Calculations on F_1 on monolayer MoSe2 with r2SCAN+rVV10 (remark: the program warned about an electronic state) yield a distance to the closest Se atom at the transition state for the easiest surface hop of 2.46 Å, a zTS − z_top(clean) for the lowest-barrier hop of 1.68 Å, a Bader charge in the transition state (TS) of the easiest hop of -0.67 e and an unsigned Hirshfeld spin moment of the adatom in the transition state for the easiest hop of 0.12 μ_B.